Computed values

compound  case  functional  remark  binding energy, positive = bound, referenced to 2 separate H interstitial atoms 4.7 Å into the amorphous HfO2, at EF = EV(a-InGaZn4O7) [eV]  binding energy (positive if bound) relative to 2 separate atoms of interstitial H 4.7 Å into the amorphous HfO2, Fermi level at mid-gap of amorphous InGaZn4O7 [eV]  E_bind (>0 if bound) with respect to 2 separate H_i at 4.7 Å inside a-HfO2, EF at the a-InGaZn4O7 conduction-band minimum [eV]
an O vacancy with added 2 H near the interface of amorphous HfO2 on amorphous InGaZn4O7  1.8 Å into the amorphous HfO2 from interface 1  r2SCAN  one site in one model; the defect moves or rebonds away from this site; a lower structure may be missing; the passivant doesn't stay bonded at the defect; not checked against measurements  -2.20  -2.20  -2.20